Computed values

clean Si(001)-2×1, band of the wag of BH2 bonded to Si (one mode per cell) at the reacting site after the step BH3(g) → BH2* + H* (at the two atoms of one dimer (bare Si and bare Si)), 2.4 nm² cell
functional: rev-vdW-DF2
remark: the product may have lower forms
harmonic wavenumber: 822 cm-1

α-cristobalite SiO2(101) surface with 4.9 single silanol groups per nm², band of the Si-O stretch of O bonded to two Si (mixed with the O-Si stretch of SiH3 bonded to O; one mode per cell) at the reacting site before the step O-SiH3* + H2O → O-SiH2(OH)* + H2 (earlier: SiH3(NiPr2) binds at O-H and loses NiPr2 as HNiPr2), simulation cell of 1.6 nm²
functional: PBEsol
remark: such values missed their lab check in r2SCAN+rVV10
harmonic wavenumber: 1142 cm-1

monoclinic HfO2 in P2_1/c, monoclinic, hydrogen–magnesium defect pair (H_i–Mg_Hf), charge -1, C1 symmetry, local vibrational mode: the 3rd highest of 3, a bend or wag of H across its bond to O
functional: PBEsol at r2SCAN's lattice
remark: its lab check passed, but had no case like this; may lie within the host's longitudinal optical band
harmonic wavenumber: 874 cm-1

beta-Si3N4 in P6_3/m, hexagonal, silicon–magnesium defect pair (Si_N–Mg_Si), charge +3, C1 but nearly Cs symmetry, local vibrational mode: the 2nd highest of 2, mostly of atoms other than the defect's Si, in a phonon gap
functional: r²SCAN
remark: its lab check passed, but had no case like this; may depend on the cell's size and k-points; may lie within the host's longitudinal optical band
harmonic wavenumber: 763 cm-1

sapphire (Al2O3), hydrogen–germanium defect pair (H_i–Ge_Al), charge -2, C3 symmetry, local vibrational mode: the highest of 2, mainly a stretch of Ge-H
functional: PBEsol at r2SCAN's lattice
remark: rough, as the stretch pulls hard on its neighbours
harmonic wavenumber: 2335 cm-1